Calculated properties

C18H10Cl2As2O4 (P2_1/c)
functional: rVV10
near-Fermi-level density of states (DOS, window half-width ≈ 0.4 eV): 0.075 states/eV per atom
G_VRH: 8.53 GPa
VRH Young's modulus: 21.92 GPa
Poisson's ratio (Hill): 0.285

Ni2CoRuSi8 (R-3m), -3% uniaxial strain along [1-100]
functional: vdW-DF2
near-Fermi-level density of states (DOS, window half-width ≈ 0.4 eV): 0.274 states/eV per atom

NiFeCu2Zr8 (P422), +5.4% shear strain between [001] and [110]
functional: r2SCAN meta-GGA
near-Fermi-level density of states (DOS, window half-width ≈ 0.4 eV): 1.156 states/eV per atom
E_strain: 4.067 meV atom⁻¹
shear stress σs: 1.329 GPa

W13Cu3 (Amm2)
functional: rev-vdW-DF2
near-Fermi-level density of states (DOS, window half-width ≈ 0.4 eV): 0.726 states/eV per atom

ZrNb2VN4 (P2/m), spins ferromagnetic
functional: optB88-vdW
near-Fermi-level density of states (DOS, window half-width ≈ 0.4 eV): 0.563 states/eV per atom
spin polarization near the Fermi level: 24.71 %
largest atomic spin magnetic moment: 1.342 μ_B

Hf5MoC4N2 (C2/m)
functional: r2SCAN meta-GGA
near-Fermi-level density of states (DOS, window half-width ≈ 0.4 eV): 0.244 states/eV per atom

Fe13Ga3 (Amm2)
functional: TASK
near-Fermi-level density of states (DOS, window half-width ≈ 0.4 eV): 0.478 states/eV per atom
spin polarization near the Fermi level: -46.10 %
largest atomic spin magnetic moment: 2.862 μ_B

Co4HfGe6 (I-42m), +0.5% uniaxial strain along [110]
functional: vdW-DF2
near-Fermi-level density of states (DOS, window half-width ≈ 0.4 eV): 0.525 states/eV per atom

V4Pd4AgAu3 (C2)
functional: r2SCAN meta-GGA
near-Fermi-level density of states (DOS, window half-width ≈ 0.4 eV): 0.854 states/eV per atom
spin polarization near the Fermi level: 34.15 %
largest atomic spin magnetic moment: 1.478 μ_B

Bi3Pb7O2 (I4/mmm)
functional: GGA-PBEsol
remark: doubtful
near-Fermi-level density of states (DOS, window half-width ≈ 0.4 eV): 0.328 states/eV per atom

CoPtFeMn (Imm2), -2.4% uniaxial strain along [100]
functional: DFT-LDA
near-Fermi-level density of states (DOS, window half-width ≈ 0.4 eV): 1.444 states/eV per atom
largest atomic spin magnetic moment: 2.095 μ_B

B2Al6N4Sb3As (Cm)
functional: r2SCAN meta-GGA
near-Fermi-level density of states (DOS, window half-width ≈ 0.4 eV): 0.170 states/eV per atom

MgAg2TeSe4 (Imma), +0.5% biaxial strain in the (010) plane
functional: r2SCAN meta-GGA
near-Fermi-level density of states (DOS, window half-width ≈ 0.4 eV): 0.280 states/eV per atom
E_strain: 0.293 meV atom⁻¹
average in-plane stress (tensile positive): 0.411 GPa

MoV2S8 (Cmm2), at 1.5 GPa
functional: HSE06+D3(BJ)
near-Fermi-level density of states (DOS, window half-width ≈ 0.4 eV): 0.207 states/eV per atom

MnMoAs (P4/nmm)
functional: r2SCAN meta-GGA
near-Fermi-level density of states (DOS, window half-width ≈ 0.4 eV): 0.566 states/eV per atom
largest atomic spin magnetic moment: 3.562 μ_B

Ge2Si11C (Imm2)
functional: AM05
near-Fermi-level density of states (DOS, window half-width ≈ 0.4 eV): 0.066 states/eV per atom

In8Ge3 (C2/m), +3.6% biaxial strain in the (001) plane, other dimensions held
functional: GGA-PBEsol
remark: doubtful
near-Fermi-level density of states (DOS, window half-width ≈ 0.4 eV): 0.481 states/eV per atom
E_strain: 19.70 meV atom⁻¹

Ni2La3S6 (I4/mmm), +2.4% biaxial strain in the (001) plane
functional: GGA-PBEsol
near-Fermi-level density of states (DOS, window half-width ≈ 0.4 eV): 0.547 states/eV per atom
E_strain: 13.17 meV atom⁻¹
average in-plane stress (tensile positive): 3.935 GPa

MgGeAl2In2Te8 (Cm)
functional: MS-B86bl
near-Fermi-level density of states (DOS, window half-width ≈ 0.4 eV): 0.173 states/eV per atom

Ni4Ti3Ge4 (Immm), -1% biaxial strain in the (001) plane
functional: r2SCAN meta-GGA
near-Fermi-level density of states (DOS, window half-width ≈ 0.4 eV): 0.545 states/eV per atom
E_strain: 3.100 meV atom⁻¹
average in-plane stress (tensile positive): -3.360 GPa

MoWFe2S8 (Imm2)
functional: r2SCAN+D3(BJ)
near-Fermi-level density of states (DOS, window half-width ≈ 0.4 eV): 0.262 states/eV per atom
spin polarization near the Fermi level: 37.64 %
largest atomic spin magnetic moment: 2.171 μ_B

Sn4S2Se5Te (P3m1)
functional: HSE06+D3(BJ)
near-Fermi-level density of states (DOS, window half-width ≈ 0.4 eV): 0.102 states/eV per atom

C9H7Sb3 (P-1)
functional: DFT-LDA
near-Fermi-level density of states (DOS, window half-width ≈ 0.4 eV): 0.079 states/eV per atom

TiWO4 (I4_1md), +0.8% biaxial strain in the (001) plane
functional: WC
remark: doubtful: the average over energy may be far from the value at the Fermi level itself, and can even change the other way
near-Fermi-level density of states (DOS, window half-width ≈ 0.4 eV): 0.512 states/eV per atom